Computed values

Au1 Si1 Ti1 in Pnma / r²SCAN / average atomic basin volume of titanium from Bader analysis: 10.9 Å3 / average atomic basin volume of gold from Bader analysis: 21.5 Å3 / average atomic basin volume of silicon from Bader analysis: 14.8 Å3
Ag1 Nb1 Pd2 in P4/mmm / r²SCAN / average atomic basin volume of niobium from Bader analysis: 13.8 Å3 / average atomic basin volume of palladium from Bader analysis: 17.2 Å3 / average atomic basin volume of silver from Bader analysis: 16.3 Å3
Bi1 Sn2 Y1 in P4/mmm / r2SCAN+rVV10 / average atomic basin volume of yttrium from Bader analysis: 17.5 Å3 / average atomic basin volume of tin from Bader analysis: 29.2 Å3 / average atomic basin volume of bismuth from Bader analysis: 32.4 Å3
Ge4 La2 Pd3 Sc1 in P-4m2 / r²SCAN / average atomic basin volume of lanthanum from Bader analysis: 22.2 Å3 / average atomic basin volume of scandium from Bader analysis: 11.8 Å3 / average atomic basin volume of palladium from Bader analysis: 21.7 Å3 / average atomic basin volume of germanium from Bader analysis: 20.8 Å3
Ir1 Pd1 Si1 in Pnma / r²SCAN / average atomic basin volume of iridium from Bader analysis: 19.0 Å3 / average atomic basin volume of palladium from Bader analysis: 15.3 Å3 / average atomic basin volume of silicon from Bader analysis: 8.1 Å3
Ba3Ho2Cu2PtO10 in C2/m / r2SCAN+U / average atomic basin volume of barium from Bader analysis: 22.5 Å3 / average atomic basin volume of holmium from Bader analysis: 13.0 Å3 / average atomic basin volume of copper from Bader analysis: 10.4 Å3 / average atomic basin volume of platinum from Bader analysis: 11.8 Å3 / average atomic basin volume of oxygen from Bader analysis: 13.0 Å3
Br8 In1 Na2 Pu1 in P2/m / r2SCAN+U / average atomic basin volume of sodium from Bader analysis: 9.9 Å3 / average atomic basin volume of indium from Bader analysis: 15.5 Å3 / average atomic basin volume of plutonium from Bader analysis: 22.0 Å3 / average atomic basin volume of bromine from Bader analysis: 40.9 Å3
Al1 Ga2 Ni1 Pt2 Zr3 in Amm2 / r²SCAN / average atomic basin volume of zirconium from Bader analysis: 13.6 Å3 / average atomic basin volume of nickel from Bader analysis: 18.6 Å3 / average atomic basin volume of platinum from Bader analysis: 26.0 Å3 / average atomic basin volume of gallium from Bader analysis: 16.2 Å3 / average atomic basin volume of aluminum from Bader analysis: 9.1 Å3
Cu1 Ga7 Sr2 in P-4m2 / r²SCAN / average atomic basin volume of strontium from Bader analysis: 18.9 Å3 / average atomic basin volume of copper from Bader analysis: 18.1 Å3 / average atomic basin volume of gallium from Bader analysis: 20.9 Å3
Sr2Zn3Sn in Fmmm / r²SCAN / average atomic basin volume of strontium from Bader analysis: 20.6 Å3 / average atomic basin volume of zinc from Bader analysis: 26.1 Å3 / average atomic basin volume of tin from Bader analysis: 39.0 Å3
Ag1 Ba2 Ga4 Pd3 in P-4m2 / r²SCAN / average atomic basin volume of barium from Bader analysis: 25.3 Å3 / average atomic basin volume of palladium from Bader analysis: 24.0 Å3 / average atomic basin volume of silver from Bader analysis: 21.8 Å3 / average atomic basin volume of gallium from Bader analysis: 18.3 Å3
Cr1 Pd6 Pt2 in P-1 / r²SCAN / average atomic basin volume of chromium from Bader analysis: 10.2 Å3 / average atomic basin volume of palladium from Bader analysis: 14.9 Å3 / average atomic basin volume of platinum from Bader analysis: 17.0 Å3
ZrMoO4 in I41/amd / r2SCAN+U / average atomic basin volume of zirconium from Bader analysis: 9.6 Å3 / average atomic basin volume of molybdenum from Bader analysis: 10.5 Å3 / average atomic basin volume of oxygen from Bader analysis: 10.8 Å3
Ga6 Ni1 Y1 in P4/mmm / r²SCAN / average atomic basin volume of yttrium from Bader analysis: 16.9 Å3 / average atomic basin volume of nickel from Bader analysis: 14.3 Å3 / average atomic basin volume of gallium from Bader analysis: 17.7 Å3
CaLa4Ga5 in P4/mmm / r²SCAN / average atomic basin volume of calcium from Bader analysis: 14.8 Å3 / average atomic basin volume of lanthanum from Bader analysis: 24.8 Å3 / average atomic basin volume of gallium from Bader analysis: 29.9 Å3
Ni1 Pt1 Zn3 in C2/c / r²SCAN / average atomic basin volume of nickel from Bader analysis: 12.3 Å3 / average atomic basin volume of platinum from Bader analysis: 19.2 Å3 / average atomic basin volume of zinc from Bader analysis: 11.4 Å3
AgBi(SeO4)2 in I-4 / r²SCAN / average atomic basin volume of silver from Bader analysis: 16.9 Å3 / average atomic basin volume of bismuth from Bader analysis: 16.8 Å3 / average atomic basin volume of selenium from Bader analysis: 7.6 Å3 / average atomic basin volume of oxygen from Bader analysis: 13.1 Å3
As1 Ba1 Pt2 Sb1 in P21/m / r²SCAN / average atomic basin volume of barium from Bader analysis: 24.4 Å3 / average atomic basin volume of platinum from Bader analysis: 23.6 Å3 / average atomic basin volume of antimony from Bader analysis: 23.3 Å3 / average atomic basin volume of arsenic from Bader analysis: 19.0 Å3
Mg8Ir2Cu in C2/m / r²SCAN / average atomic basin volume of magnesium from Bader analysis: 6.9 Å3 / average atomic basin volume of iridium from Bader analysis: 49.5 Å3 / average atomic basin volume of copper from Bader analysis: 41.2 Å3
Ca1 F6 Sr1 Tl2 in P21/c / r²SCAN / average atomic basin volume of thallium from Bader analysis: 29.7 Å3 / average atomic basin volume of strontium from Bader analysis: 16.6 Å3 / average atomic basin volume of calcium from Bader analysis: 11.5 Å3 / average atomic basin volume of fluorine from Bader analysis: 16.4 Å3
Sc5Zr5Sn6 in Amm2 / r²SCAN / average atomic basin volume of scandium from Bader analysis: 12.4 Å3 / average atomic basin volume of zirconium from Bader analysis: 20.5 Å3 / average atomic basin volume of tin from Bader analysis: 33.2 Å3
Ce1 Na3 Se6 V2 in C2/m / r²SCAN / average atomic basin volume of sodium from Bader analysis: 9.5 Å3 / average atomic basin volume of cerium from Bader analysis: 19.4 Å3 / average atomic basin volume of vanadium from Bader analysis: 11.5 Å3 / average atomic basin volume of selenium from Bader analysis: 33.9 Å3
Se4 Sr2 Zr1 in Pbam / r2SCAN+rVV10 / average atomic basin volume of strontium from Bader analysis: 19.5 Å3 / average atomic basin volume of zirconium from Bader analysis: 13.9 Å3 / average atomic basin volume of selenium from Bader analysis: 35.9 Å3
F6 Li1 Mn1 Ti1 in P321 / r2SCAN+U / average atomic basin volume of lithium from Bader analysis: 2.9 Å3 / average atomic basin volume of manganese from Bader analysis: 10.1 Å3 / average atomic basin volume of titanium from Bader analysis: 8.1 Å3 / average atomic basin volume of fluorine from Bader analysis: 13.8 Å3
Al1 Ba2 Mg1 in Cmcm / r²SCAN / average atomic basin volume of barium from Bader analysis: 34.5 Å3 / average atomic basin volume of magnesium from Bader analysis: 23.3 Å3 / average atomic basin volume of aluminum from Bader analysis: 55.5 Å3
Sr7Mn7O20 in P2/m / r2SCAN+U / average atomic basin volume of strontium from Bader analysis: 14.9 Å3 / average atomic basin volume of manganese from Bader analysis: 7.3 Å3 / average atomic basin volume of oxygen from Bader analysis: 11.7 Å3
Co3TiO8 in P63mc / r2SCAN+U / average atomic basin volume of cobalt from Bader analysis: 6.6 Å3 / average atomic basin volume of titanium from Bader analysis: 7.0 Å3 / average atomic basin volume of oxygen from Bader analysis: 11.5 Å3
C28H18N4O4S4 in P-1 / r2SCAN+rVV10 / average atomic basin volume of carbon from Bader analysis: 9.5 Å3 / average atomic basin volume of hydrogen from Bader analysis: 6.0 Å3 / average atomic basin volume of oxygen from Bader analysis: 14.1 Å3 / average atomic basin volume of nitrogen from Bader analysis: 22.3 Å3 / average atomic basin volume of sulfur from Bader analysis: 24.2 Å3
Br7 Fr1 Ti2 in P21/m / r2SCAN+U+rVV10 / average atomic basin volume of francium from Bader analysis: 42.1 Å3 / average atomic basin volume of titanium from Bader analysis: 10.4 Å3 / average atomic basin volume of bromine from Bader analysis: 35.9 Å3
Ag2 Cu1 Mg5 in Pbam / r²SCAN / average atomic basin volume of magnesium from Bader analysis: 7.2 Å3 / average atomic basin volume of copper from Bader analysis: 33.4 Å3 / average atomic basin volume of silver from Bader analysis: 38.5 Å3
BaAg4Cu3F12 in Im-3 / r2SCAN+U / average atomic basin volume of silver from Bader analysis: 18.1 Å3 / average atomic basin volume of barium from Bader analysis: 25.8 Å3 / average atomic basin volume of copper from Bader analysis: 12.0 Å3 / average atomic basin volume of fluorine from Bader analysis: 13.7 Å3
C18H15NO2 in P-1 / r2SCAN+rVV10 / average atomic basin volume of carbon from Bader analysis: 10.2 Å3 / average atomic basin volume of hydrogen from Bader analysis: 6.2 Å3 / average atomic basin volume of oxygen from Bader analysis: 17.0 Å3 / average atomic basin volume of nitrogen from Bader analysis: 11.2 Å3